We ran DFT (r2SCAN) on cubic BaAuGe (P2₁3) and found that its reflectance (450 nm) is 39 %, its reflectance (550 nm) is 42 %, its reflectance (633 nm) is 42 % and its reflectance (650 nm) is 41 %.
When ZrPd2Cu (Pmmn) is calculated with DFT (r2SCAN), the reflectance (450 nm) is 52 %, the reflectance (550 nm) is 51 %, the reflectance (633 nm) is 52 % and the reflectance (650 nm) is 51 %.
When hexagonal Sc₃AuAl₃Sn₂ (P6̄2m) is calculated with DFT (r2SCAN), the reflectance (450 nm) is 48 %, the reflectance (550 nm) is 48 %, the reflectance (633 nm) is 54 % and the reflectance (650 nm) is 55 %.
When tetragonal Ba₂Pd₄In₃Sn (P4̄m2) is calculated with DFT (r2SCAN), the reflectance (450 nm) is 40 %, the reflectance (550 nm) is 69 %, the reflectance (633 nm) is 72 % and the reflectance (650 nm) is 72 %.
When Sc6C2PS3 (C2/m) is calculated with DFT (r2SCAN), the reflectance (450 nm) is 36 %, the reflectance (550 nm) is 38 %, the reflectance (633 nm) is 37 % and the reflectance (650 nm) is 36 %.
We ran DFT (r2SCAN) on tetragonal YVMnGe₂ (I4̄m2) and found that its reflectance (450 nm) is 44 %, its reflectance (550 nm) is 50 %, its reflectance (633 nm) is 47 % and its reflectance (650 nm) is 48 %.
We ran DFT (r2SCAN) on TaFe4Ni (F-43m) and found that its reflectance (450 nm) is 55 %, its reflectance (550 nm) is 62 %, its reflectance (633 nm) is 60 % and its reflectance (650 nm) is 61 %.
When orthorhombic Ca₂IrPtSn₄ (Amm2) is calculated with DFT (r2SCAN), the reflectance (450 nm) is 49 %, the reflectance (550 nm) is 50 %, the reflectance (633 nm) is 48 % and the reflectance (650 nm) is 48 %.